Simulation summary

magnesium- and silicon-codoped wurtzite GaN, with 8.33% and 8.33% of cation sites occupied, respectively, (0001) film at -2% biaxial strain, one quasi-random Ga40Mg4Si4N48 cell; r2SCAN (remark: the same calculation in HSE06 missed its lab check); calculated band gap (counting any defect levels): 2.31 eV
wurtzite AlN doped with 8.33% Y on the cation sites, stress-free, one quasi-random Al44Y4N48 cell; HSE06 (remark: this method missed its lab check); calculated band gap (counting any defect levels): 4.97 eV
zinc- and titanium-codoped wurtzite GaN, with 8.33% and 8.33% of cation sites occupied, respectively, stress-free, one quasi-random Ga40Zn4Ti4N48 cell, uniform polarization reversal through the layered hexagonal structure; HSE06 on r2SCAN+rVV10 geometries; calculated band gap (at the transition state): 2.75 eV
zinc blende Al0.67Sc0.33N with Gd on 8.33% of the cation sites, stress-free, one quasi-random Al28Sc16Gd4N48 cell; r2SCAN+rVV10 (remark: the same calculation in HSE06 missed its lab check; 4f levels left out); calculated band gap (counting any defect levels): 2.86 eV
monoclinic ZrO2, space group P21/c, clamped to the polar phase's (001) plane at 0% biaxial strain, in its own lowest orientation; HSE06 on r2SCAN+rVV10 geometries (remark: not checked against measurements); calculated band gap: 5.32 eV
(110) 180° DW in polar Pca21-phase Hf0.5Zr0.5O2, with the tetragonal pattern reversed and the polar layers in register, cations ordered in planes that alternate along b; r2SCAN+rVV10 (remark: not checked against measurements); calculated band gap (of a single domain, on the supercell's k-mesh): 4.56 eV; calculated band gap (with the walls, on the supercell's k-mesh): 4.59 eV; valence band edge relative to a single domain's: -0.02 eV; conduction band edge relative to a single domain's: 0.00 eV
rocksalt-structured GaN with 25% of its cation sites taken by Mg and 25% by Si, stress-free, one quasi-random Ga24Mg12Si12N48 cell; HSE06 on r2SCAN+rVV10 geometries (remark: this method missed its lab check); calculated band gap (counting any defect levels): 3.16 eV
polar orthorhombic (Pca21) Hf0.5Zr0.5O2 with Ge on 3.12% of the cation sites and Ti on 3.12% of the cation sites, stress-free, one quasi-random Hf15Zr15GeTiO64 cell; LDA (remark: not checked against measurements); calculated band gap (counting any defect levels): 3.01 eV